First-principles data

With r2SCAN meta-GGA, we obtain for NiIrRuPdSi8 (P2/m) a theoretical density of 6.410 g/cc, a nearest-neighbor distance averaged over all atoms of 2.389 Å, a unit cell dimension a of 6.912 Å, a unit-cell edge length b of 3.912 Å, a length of lattice vector c of 7.006 Å and a conventional-cell β of 110.9 degrees.

Calculations on a two-dimensional (2D) nanosheet of BiSbSTe2 (R3m) (thickness of 3 layers) with r2SCAN+D3(BJ) (remark: doubtful) yield an electron affinity (EA) of 4.3 eV.

With DFT (PBE), we obtain for the (11-20) surface of CsKBr2 (R-3m) (5.0 Å film) a surface energy σ of 0.1 J m⁻².

Calculations on Si4GeC3 (P-43m) with rSCAN (remark: doubtful) yield a mean density of states in a window of roughly ±0.4 eV centred on EF of 0.088 states/eV per atom.

Calculations on a (100)-oriented film of iron carbide (Fe3C) (t ≈ 8 Å, outermost Fe atoms replaced with Ru) with DFT (PBE) yield a nearest-neighbor distance averaged over all atoms of 1.962 Å, a vertical height h between the lowest and highest atoms of 6.890 Å and a substituent–host NN distance in the slab of 1.995 Å.

With HSE06 hybrid DFT, we obtain for the (11-20) surface of hexagonal indium nitride (3.5 Å slab) an electron affinity (EA) of 4.1 eV. In experiments on InN (P63mc), the electron affinity is 5.8 eV.

With HSEsol, we obtain for the (11-20) surface of ordered AlP0.5As0.5 (R3m) (15.8 Å slab) an ionization potential of 6.0 eV.

Calculations on the (010) surface of ZnCd2S2Se (Imm2) (6.2 Å slab) with DFT (PBE) yield a calculated band gap Eg of 1.5 eV.

Calculations on the (110) surface of B2 nickel monoaluminide (4.1 Å slab) with DFT (PBE) yield a mean density of states in a window of roughly ±0.2 eV centred on EF of 0.741 states/eV per atom.

With revPBE, we obtain for the neutral indium vacancy (next to 6 As, 1 Ga and 1 In) in GaIn5As6 (Amm2) (simulation box of 24 atoms) a mean density of states in a window of roughly ±0.4 eV centred on EF of 0.331 states/eV per atom.

Calculations on Cd substituting for Ga in ScIn2GaO6 (R3) (1 in 4) with DFT (PBE) yield a unit cell dimension a of 5.420 Å, a length of lattice vector c of 14.52 Å, an avg. dopant–NN distance (6 neighbors) of 2.273 Å and a volume change per atom of 2.360 %.

With DFT (PBEsol), we obtain for a neutral Ga vacancy (site 1 of 3) in Ga3AlN2P2 (P3m1) (32-atom cell, from the pure elements) a formation energy of 1.6 eV.